Computed values

transition-state theory on HSE06-D3(BJ)//r2SCAN+rVV10 with a CCSD(T) cluster correction gives the reaction O-H* + (O)2MoCl3* → (O)3MoCl2* + HCl (later ligand exchange; following O-H* + MoCl5 → O-MoCl4* + HCl and then O-H* + O-MoCl4* → (O)2MoCl3* + HCl; the grafted Mo is bonded to two O of the surface) on amorphous SiO$_{2}$ surface bearing 4.1 OH groups per nm² (surface cell area 1.45 nm²) (remark: r2SCAN+rVV10 missed its lab check on barriers; one patch of a glass that a learned potential made; the products lie above the transition state) a common logarithm of the reaction rate constant over the barrier (s⁻¹) at T = 100 °C of 0.2, a common logarithm of the reaction rate constant over the barrier (s⁻¹) at T = 200 °C of 2.6, a common logarithm of the reaction rate constant over the barrier (s⁻¹) at T = 300 °C of 4.1 and a common logarithm of the reaction rate constant over the barrier (s⁻¹) at T = 400 °C of 5.2.